According to PBEsol, rhombohedral thorium titanium hydride ThTi2H6 (R3) has a net moment of 0.00 μB per atom.
According to r²SCAN, tetragonal hafnium cobalt nickel boride Hf2Co5NiB2 (P4/mbm) (remark: the magnetic order is undecided) has a net moment of 0.16 μB per atom.
At the r²SCAN level, cubic lithium manganese nitride LiMnN (F-43m) shows a net moment of 0.00 μB per atom.
According to vdW-DF-cx, trigonal barium thorium nitride Ba2ThN2 (P-3m1) has a net moment of 0.00 μB per atom.
At the r2SCAN+rVV10 level, rhombohedral cesium yttrium telluride CsYTe2 (R-3m) shows a net moment of 0.00 μB per atom.
At the r2SCAN+rVV10 level, B2 SrO shows a net moment of 0.00 μB per atom.
According to r²SCAN, monoclinic Li2Ga7 intermetallic (C2/m) has a net moment of 0.00 μB per atom.
At the r2SCAN+rVV10 level, tetragonal rubidium rhodium arsenide RbRh4As4 (I4/m) shows a net moment of 0.00 μB per atom.